Calculated properties

Task: estimate the DFT-r2SCAN result for RuV$_7$ (Im$\bar{3}$m, cubic).
Answer: real relative permittivity (n² − k²) at 633 nm 1.6 and ε$_2$ at 633 nm 30

Q: What does DFT-r2SCAN give for CoRuIr4 (Cmc21)?
A: The Drude plasma energy ħΩ_p is 3.90 eV, the RMS Fermi velocity is 3.05 ×10⁵ m/s, the product of electrical resistivity ρ and carrier mean free path λ is 10.8 ×10⁻¹⁶ Ω m², the minimum plasma frequency is 3.17 eV, the max. plasma freq. is 4.25 eV and the ρ × λ (best axis) is 9.35 ×10⁻¹⁶ Ω m².

Q: What does DFT-r2SCAN give for Pd$_7$Mg$_3$P$_4$ (C2/m, monoclinic)?
A: The unscreened intraband plasma energy is 3.47 eV, the lowest bare plasma energy over all polarisations is 2.82 eV, the ħω of the lowest plasmon is 18.12 eV, the plasmonic quality factor −ε$_1$/ε$_2$ at 633 nm is 0.11, the opaque-surface solar absorptance α$_{sol}$ is 45 % and the luminous transmittance of a 10 nm thick film is 37 %.

Task: estimate the r2SCAN+rVV10 result for AgHg2InSe4 (I-42m).
Answer: interband part of Im ε(ω) at a photon energy of 0.5 eV 3.4, interband part of Im ε(ω) at a photon energy of 0.75 eV 3.2, interband part of Im ε(ω) at a photon energy of 1 eV 3.2, interband part of Im ε(ω) at a photon energy of 1.25 eV 3.2, interband part of Im ε(ω) at a photon energy of 1.5 eV 3.4 and interband part of Im ε(ω) at a photon energy of 2 eV 5.2

Task: estimate the DFT-HSE06 result for Ba2NF (I41/amd).
Answer: calculated E$_g$ 1.16 eV

Task: estimate the DFT-r2SCAN result for Hf2FeCo2 (Immm).
Answer: enthalpy of formation -0.23 eV/atom

Q: What does r2SCAN+U+rVV10 shifted to the HSE06 gap give for TiCs$_3$Cl$_6$ (C2/c, monoclinic)?
A: The long-wavelength index of refraction is 1.71, the clamped-ion dielectric permittivity ε(∞) is 2.92, the real refractive index (589 nm) is 1.74, the optical birefringence (λ → ∞) is 0.011, the birefringence value (Δn) at λ = 589 nm is 0.013 and the Abbe value is 34.

Q: What does DFT-r2SCAN give for Au$_4$Pd$_3$Sr$_2$ (Fmmm, orthorhombic) (remark: elastically unstable)?
A: The crystal density is 11.7 g/cc.

Q: What does r2SCAN+U give for Sr2MnCO3F5 (P21/c)?
A: The Mn 3d PDOS per atom integrated over occupied states is 4.8, the normalized first moment of the occupied Mn 3d projected density of states about the VBM is -3.76 eV, the C 2p PDOS per atom integrated over occupied states is 1.4, the normalized first moment of the occupied C 2p projected density of states about the VBM is -6.46 eV, the O 2p PDOS per atom integrated over occupied states is 4.8 and the normalized first moment of the occupied O 2p projected density of states about the VBM is -3.65 eV.

Q: What does r2SCAN shifted to the HSE06 gap give for CeOSe (P4/nmm)?
A: The calculated onset–gap separation (E$_{onset}$ − E$_{gap}$) is 0.04 eV, the photon energy at which the direct absorption coefficient reaches 10 μm⁻¹ is 0.96 eV, the direct absorption coefficient at 589 nm is 65 per μm and the ideal PCE at 0.5 μm absorber thickness (direct transitions only) is 17.5 %.

Task: estimate the DFT-r2SCAN result for AlAgTi$_2$ (P4/mmm, tetragonal).
Answer: magnetic moment at the Ti site 0.83 μB and magnetic moment at the Ag site 0.05 μB

Task: estimate the r2SCAN+rVV10 result for C$_6$H$_{12}$Cl$_4$N$_2$O$_2$Sn (P$\bar{1}$, triclinic).
Answer: formation energy relative to the convex hull 160 meV atom⁻¹, cohesion energy 4.17 eV/atom, crystal density 2.08 g/cc and energy of formation including the spin-orbit interaction -0.532 eV/atom